gaseous FeMe, name: methyliron by PBE0-D3(BJ)//ωB97X-D3(BJ) (remark: not checked against measurements) -> vertical ionisation energy (VIE) 7.02 eV, ionization energy (adiabatic) 7.01 eV, EA_v 0.70 eV, electron affinity (adiabatic) 0.77 eV, negative-ion vertical detachment energy 0.82 eV
gaseous Nb(NH2)5, name: pentaamidoniobium by B2GP-PLYP-D3(BJ)//ωB97X-D3(BJ) (remark: not checked against measurements; spin-contaminated) -> vertical ionisation energy (VIE) 8.56 eV
gaseous GeF(OH)2, name: fluorodihydroxogermanium by B2GP-PLYP-D3(BJ)//ωB97X-D3(BJ) (remark: not checked against measurements) -> vertical ionisation energy (VIE) 9.61 eV, ionization energy (adiabatic) 8.38 eV, EA_v 1.93 eV, electron affinity (adiabatic) 2.85 eV, negative-ion vertical detachment energy 3.67 eV
gaseous SF, name: sulfur monofluoride by CCSD(T)//ωB97X-D3(BJ) (remark: not checked against measurements) -> vertical ionisation energy (VIE) 10.25 eV, EA_v 2.04 eV, negative-ion vertical detachment energy 2.38 eV
gaseous nPrNH2, name: propylamine by B2GP-PLYP-D3(BJ)//ωB97X-D3(BJ) -> vertical ionisation energy (VIE) 9.32 eV, ionization energy (adiabatic) 8.61 eV
gaseous HfClBr, name: bromochlorohafnium by B2GP-PLYP-D3(BJ)//ωB97X-D3(BJ) (remark: not checked against measurements) -> vertical ionisation energy (VIE) 7.97 eV, ionization energy (adiabatic) 7.39 eV, EA_v 1.32 eV, electron affinity (adiabatic) 1.39 eV, negative-ion vertical detachment energy 1.50 eV
gaseous Ir(MeCp)(C2H4), name: (ethylene)(methylcyclopentadienyl)iridium by ωB97M-V//ωB97X-D3(BJ) (remark: not checked against measurements) -> vertical ionisation energy (VIE) 7.02 eV, ionization energy (adiabatic) 6.68 eV, EA_v 0.47 eV, electron affinity (adiabatic) 0.82 eV, negative-ion vertical detachment energy 1.04 eV
gaseous Zn(CH2tBu)Cl, name: chloro(neopentyl)zinc by r2SCAN-D4//ωB97X-D3(BJ) (remark: this method's mean absolute error is over its lab check's limit) -> vertical ionisation energy (VIE) 9.66 eV
gaseous GaMeCl2, name: dichloro(methyl)gallium by ωB97M-V//ωB97X-D3(BJ) -> vertical ionisation energy (VIE) 11.10 eV
gaseous Ga(EtCp), name: (ethylcyclopentadienyl)gallium by CCSD(T)//ωB97X-D3(BJ) (remark: not checked against measurements) -> vertical ionisation energy (VIE) 8.49 eV, ionization energy (adiabatic) 7.95 eV
gaseous V(O)H, name: hydridooxovanadium by CCSD(T)//ωB97X-D3(BJ) (remark: not checked against measurements) -> vertical ionisation energy (VIE) 8.39 eV, ionization energy (adiabatic) 8.03 eV, EA_v 1.12 eV, electron affinity (adiabatic) 1.24 eV, negative-ion vertical detachment energy 1.28 eV
gaseous Nb(OEt), name: ethoxoniobium by PBE0-D3(BJ)//ωB97X-D3(BJ) (remark: not checked against measurements) -> vertical ionisation energy (VIE) 6.54 eV, ionization energy (adiabatic) 6.06 eV, EA_v 0.46 eV, electron affinity (adiabatic) 0.50 eV, negative-ion vertical detachment energy 0.53 eV
gaseous c-C5HF7, name: 1,3,3,4,4,5,5-heptafluorocyclopentene by r2SCAN-D4//ωB97X-D3(BJ) (remark: this method's mean absolute error is over its lab check's limit) -> vertical ionisation energy (VIE) 11.23 eV, electron affinity (adiabatic) 0.76 eV
gaseous PbCl2, name: lead dichloride by ωB97M-V//ωB97X-D3(BJ) (remark: not checked against measurements) -> vertical ionisation energy (VIE) 10.43 eV, ionization energy (adiabatic) 9.99 eV, EA_v 1.54 eV, electron affinity (adiabatic) 1.79 eV, negative-ion vertical detachment energy 1.97 eV
gaseous NOI, name: iodooxonitrogen by CCSD(T)//ωB97X-D3(BJ) (remark: not checked against measurements) -> vertical ionisation energy (VIE) 9.64 eV, ionization energy (adiabatic) 9.19 eV, EA_v 1.44 eV, adiabatic electron affinity for forming the anion as weakly bound fragments 2.44 eV
gaseous ZnO, name: zinc monoxide by PBE0-D3(BJ)//ωB97X-D3(BJ) (remark: not checked against measurements; not a one-electron transition, so may not be a spectrum's first strong band; the neutral has a lower form) -> vertical ionisation energy (VIE) 8.98 eV
gaseous InO, name: indium monoxide by r2SCAN-D4//ωB97X-D3(BJ) (remark: not checked against measurements) -> vertical ionisation energy (VIE) 9.01 eV, adiabatic IP (cation fragments into a weakly bound complex) 9.13 eV, EA_v 2.03 eV, electron affinity (adiabatic) 2.24 eV, negative-ion vertical detachment energy 2.17 eV
gaseous AsFBr2, name: dibromofluoroarsine by B2GP-PLYP-D3(BJ)//ωB97X-D3(BJ) -> vertical ionisation energy (VIE) 10.46 eV
gaseous ZrCp(NMe2), name: (cyclopentadienyl)(dimethylamido)zirconium by PBE0-D3(BJ)//ωB97X-D3(BJ) (remark: not checked against measurements) -> vertical ionisation energy (VIE) 5.53 eV, adiabatic ionization potential with rearrangement of the cation 5.19 eV, EA_v 0.25 eV
gaseous MoCl(CO), name: carbonylchloromolybdenum by r2SCAN-D4//ωB97X-D3(BJ) (remark: not checked against measurements) -> vertical ionisation energy (VIE) 8.68 eV, ionization energy (adiabatic) 8.16 eV, electron affinity (adiabatic) 1.48 eV, negative-ion vertical detachment energy 1.75 eV
gaseous ZnMeCl, name: chloro(methyl)zinc by r2SCAN-D4//ωB97X-D3(BJ) (remark: this method's mean absolute error is over its lab check's limit) -> vertical ionisation energy (VIE) 10.65 eV
gaseous MoCl(NCMe)2, name: bis(acetonitrile)chloromolybdenum by r2SCAN-D4//ωB97X-D3(BJ) (remark: not checked against measurements) -> vertical ionisation energy (VIE) 6.38 eV, ionization energy (adiabatic) 5.11 eV, adiabatic electron affinity (rearranged anion) 2.51 eV, vertical detachment energy of the rearranged negative ion 2.11 eV
gaseous SeH(NH2), name: amidohydridoselenium by B2GP-PLYP-D3(BJ)//ωB97X-D3(BJ) (remark: not checked against measurements) -> vertical ionisation energy (VIE) 9.27 eV, ionization energy (adiabatic) 8.34 eV, adiabatic electron affinity for forming the anion as weakly bound fragments 0.16 eV, vertical photodetachment energy of the anion (loosely associated fragments) 2.46 eV
gaseous SiOF2, name: difluorooxosilicon by r2SCAN-D4//ωB97X-D3(BJ) (remark: this method's mean absolute error is over its lab check's limit) -> vertical ionisation energy (VIE) 12.06 eV